We ran optB88-vdW on CuGeSiP$_3$ [Cm, No. 8] and found that its density of states within about 0.2 eV of the Fermi energy is 0.072 states/eV per atom.
We ran PBEsol+D3(BJ) on La2InAl [P4/mmm] and found that its density of states within about 0.2 eV of the Fermi energy is 0.545 states/eV per atom and its mean carrier speed at the Fermi energy is 3.345 10⁵ m/s.